First-principles data

Task: estimate the DFT-PBE result for skutterudite RhSb3.
Answer: compression modulus 88 GPa
As measured, RhSb3 (Im-3) has a bulk modulus of 95 GPa (skutterudite).